First-principles data

Calculations on the gas-phase dissociative electron attachment e⁻ + HfCl4(OMe2) → HfCl4⁻ + Me2O with ωB97M-V//ωB97X-D3(BJ) (remark: not checked against measurements) yield a reaction threshold energy from thermochemistry at 0 K of -0.39 eV.
Calculations on a Ga atom (bonded to 5 O at 1.87 to 2.09 Å) in a-InGaZnO (In:Ga:Zn = 1:4:1) (defect-free, melt-quenched sample 2) with r2SCAN (remark: such values missed their lab check; a learned potential made the glass) yield a gallium-71 quadrupolar coupling C_Q of 17.1 MHz and a η (EFG) of 0.65.
Calculations on the gas-phase dissociative ionization e⁻ + SiMe2(CF3) → SiMe(CF3) + CH3⁺ + 2 e⁻ with B2GP-PLYP-D3(BJ)//ωB97X-D3(BJ) (remark: not checked against measurements) yield a reaction threshold energy from thermochemistry at 0 K of 12.49 eV.
With HSE06 ΔSCF on r2SCAN+rVV10 geometries, we obtain for a C atom (bonded to 3 H and S) of intact adsorbed MeSH on dried a-SiO₂ slab with a free OH coverage of 1.4 nm⁻² and strained Si exposed at the surface (0.69 nm⁻² coverage) (remark: not checked against measurements; one small patch, and a learned potential made the glass; the surface is metastable, as it has a lower form) a core-level C 1s binding-energy shift (relative to C bonded to 3 H and S in gaseous MeSH) of 0.66 eV.
With PBEsol, we obtain for Inᵢ in zincite (ZnO) (at the global minimum of its migration energy profile) (remark: depends on the cell's size; not checked against measurements) a ΔV_rel (q = +3, EF = EV) of 26.8 Å³ and a relaxation volume at charge +3, Fermi level at the bottom of the conduction band of 31.6 Å³.
With HISS + transition-state theory with r2SCAN prefactors, we obtain for missing oxygen atom in amorphous In-Ga oxide with an In-to-Ga atomic ratio of 1:2 (average over samples) (remark: a learned potential made the glass; not checked against measurements) an activation energy of the defect diffusion coefficient, charge +2, 100–400 °C of 1.76 eV.
Calculations on RuCp2 adsorbed on bare W(110) (non-dissociative adsorption, θ = 0.88 nm⁻²) with rev-vdW-DF2 (remark: partly dissociated, with a bond stretched by over 18%) yield a closest bonding distance of adsorbate Ru to surface W of 2.67 Å.
With rev-vdW-DF2//r2SCAN+rVV10, we obtain for the reaction Ru(EtCp)2 → C14H17Ru* + H* (by C-H scission; Ru(EtCp)2 = bis(ethylcyclopentadienyl)ruthenium) at a full inhibitor layer of aniline (bound by aniline → C6H6N* + ½ H2; 3.4 per nm²) on bare WC(0001), ending in W (0.88 nm² surface unit cell) (remark: not checked against measurements; other bonds change too) a reaction energy from the separated reactants to the adsorbed products of 0.13 eV.
With rev-vdW-DF2//r2SCAN+rVV10, we obtain for the etch step (*Ge)2(*GeCl)GeCl → (*Ge)2GeCl2 + *Ge (Cl moving from its neighbour; once the site has reacted with 1 Cl2) on unpassivated Ge(100) surface, p(2×2) reconstruction with buckled dimers (surface unit cell of 1.28 nm²) (remark: r2SCAN+rVV10 missed its lab check on barriers; other bonds change too; the product isn't quite the equation's) a reverse reaction barrier of 0.99 eV.
Calculations on the etch step (*Si)SiF3 + H2O(g) → *SiH + SiF3(OH)(g) (H2O breaking the last Si-Si back bond; once the site has reacted with 2 F2) on Si(100)-(2×1), with one F on each dimer atom (1.18 nm² cell) with rev-vdW-DF2//r2SCAN+rVV10 (remark: r2SCAN+rVV10 missed its lab check on barriers; a higher saddle may lie on the way; may include the relief of strain in an etched pit; the saddle covers only a later part of the step; the saddle covers only part of the step) yield a transition-state energy relative to the adsorbed products of 1.83 eV.
Calculations on Zr_Al in wurtzite AlN (#186) (lowest-energy configuration for each charge state) with r2SCAN (remark: not checked against measurements) yield a P_min (q = +1, EF at VBM), lowest principal value of the elastic dipole tensor Pij (P > 0 for expansion) of 10.0 eV, a middle principal elastic dipole moment at charge +1, Fermi level at VBM (sign convention: positive expands the crystal) of 10.0 eV and a P1 in the +1 charge state for EF = Ev (elastic dipole principal values ordered P1 ≥ P2 ≥ P3, positive for dilatation of the crystal) of 13.8 eV.
Calculations on the reaction O-H* + SiMe3(NMe2) → O-SiMe3* + HNMe2 (first ligand exchange) on hydroxylated monoclinic HfO2(-111), with 2.3 terminal OH and 2.3 bridging OH per nm² (1.31 nm² cell) with HSE06-D3(BJ)//r2SCAN+rVV10 (remark: not checked against measurements; other bonds change too) yield an energy of reaction between isolated reactants and isolated products of -1.21 eV, an energy change from separated reactants to products still adsorbed on the surface of -1.66 eV and an energy required to desorb the gaseous product of 0.45 eV.
With HSE06 on r2SCAN geometries, we obtain for an O atom (bonded to 1 In, 1 Ga and 1 Zn at 1.82 to 2.09 Å) in a-InGaZnO (In:Ga:Zn = 1:2:1) (defect-free, melt-quenched sample 3) (remark: such values missed their lab check; a learned potential made the glass) a ¹⁷O quadrupolar coupling constant C_Q of 6.12 MHz.
With HSE06 on r2SCAN+rVV10 geometries, we obtain for wurtzite AlN with 16.7% Ga on the cation sublattice (stress-free, single Al₄₀Ga₈N₄₈ special quasirandom structure, lowest-barrier path found without constraints for polarization reversal in 48 formula units) a calculated electronic band gap (at the transition state) of 4.8 eV.
With r2SCAN+rVV10, we obtain for Sc-doped rocksalt GaN with 58.3% of the cation sites substituted (0 GPa, Sc₂₈Ga₂₀N₄₈ quasirandom supercell, single configuration) a unit-cell edge length a of 4.386 Å.
Calculations on an In atom (with a share of the trapped electrons; neighbours O at 2.15, 2.16, 2.21, 2.34 and 2.50 Å; nearest metal In at 3.04 Å; 3.4 Å from the defect) at an O vacancy holding one H (charge -1; as H on metal; the missing O was bonded to 1 In, 1 Ga and 1 Zn; nearest metals Ga at 1.8 Å, Zn at 2.1 Å, In at 2.3 Å, Zn at 2.9 Å and Zn at 3.2 Å) in reduced-density amorphous InGaZnO₄ (ρ = 5.24 g cm⁻³) with r2SCAN (remark: not checked against measurements; a learned potential made the glass; it may ionize in a larger cell; metals trap two of the electrons, and in HSE06 such forms are almost never as stable as charge +1; without the cell's charged background, about 0.2 eV higher per unit of positive charge; with the core hole its sign may differ) yield a ΔEB(In 1s, initial state) with respect to the pristine-film In average of 0.17 eV and an In 1s binding energy shift without final-state effects, relative to the same atom in the absence of the defect of -0.03 eV.
With transition-state theory on r2SCAN+rVV10, we obtain for the reaction O-H* + MoOCl4 → O-MoOCl3* + HCl at a full inhibitor layer of ethanol (bound by EtOH + OH* → C2H5O* + H2O; 5.4 per nm²) on a-Al₂O₃ with a surface OH coverage of 7.2 per nm² (lateral cell area 1.11 nm², under 10 Pa of gas) (remark: not checked against measurements; an unconfirmed saddle; one patch of a glass that a learned potential made; the slab has a lower form; with estimated vibrations) a log10 A (s⁻¹), reaction from the adsorbed state, 400 °C of 12.8 and a log10 of the forward rate constant from the adsorbed state (s⁻¹) at 400 °C of 10.3.
With r2SCAN+rVV10, we obtain for the band of the rock of CH3 bonded to Si (mixed with the antisymmetric Si-C stretch of CH3 bonded to Si; the 2nd highest in wavenumber of 3 such; 2 modes per cell) at the reacting site after the step N-H* + SiMe3Cl → N-SiMe3* + HCl on β-Si₃N₄(0001) (NH₂: 6.0 nm⁻², NH: 6.0 nm⁻²) (1.5 nm² supercell) (remark: not checked against measurements; the product may have lower forms) an infrared intensity I⊥ (per cell, field perpendicular to the surface plane) of 3.4 km/mol.
With harmonic transition-state theory on RPBE//rev-vdW-DF2, we obtain for the reaction CHNH2* → NH2* + CH* on Si-terminated NbSi2(10-12) (remark: the surface itself rearranges) a log10 of the rate constant of the forward reaction in s⁻¹ at 200 °C of 4.3, a log10 of the rate constant of the forward reaction in s⁻¹ at 300 °C of 5.9 and a log10 of the rate constant of the forward reaction in s⁻¹ at 400 °C of 7.0.
With rev-vdW-DF2, we obtain for RhF₅(ads) on RhAl(110) with Al/Rh termination (remark: this method missed its lab check) an E_ads (negative if bound) of -7.18 eV and a formation energy referenced to solid Rh and gas-phase HF and H₂ of -0.58 eV.
With HSE06 ΔSCF on r2SCAN+rVV10 geometries, we obtain for a surface Ga atom (bonded to 3 As, and to C of the adsorbate; 0.1 Å below the adsorbate-free surface's top heavy atom) beside reacted GaMe3 (split into C2H6Ga (on As) and CH3 (on Ga)) on GaAs(110) (clean surface) (0.74 nm⁻² coverage) (remark: its lab check passed, but had no case like this; its calibration, in a metal, may not carry over; other products may be lower) a Ga 2p3/2 core ionization energy (relative to the vacuum level of the surface with no adsorbate, calibrated using one experimental peak) of 1121.43 eV.
Calculations on Mo(CO)₆/Cu(111), clean surface (non-dissociative adsorption, θ = 1.14 nm⁻²) with r2SCAN+rVV10 (remark: at best metastable, as a reacted form is lower in r2SCAN+rVV10) yield a Bader charge on the adsorbate (net, positive for electron loss) of -0.08 e and a Φ(with adsorbate) − Φ(without adsorbate) of -0.32 eV.
Calculations on wurtzite GaN with 16.7% In on the cation sublattice ((0001) film, +1% biaxial strain, one Ga₄₀In₈N₄₈ SQS) with PBEsol (remark: not checked against measurements) yield a unit-cell edge length a of 3.273 Å and a c lattice parameter of 5.243 Å.
With B2GP-PLYP-D3(BJ)//ωB97X-D3(BJ), we obtain for the gas-phase bond fission of C₂F yielding CF + C (parent molecule: fluoroethynyl radical) (remark: not checked against measurements) a BDE at 0 K of 5.13 eV.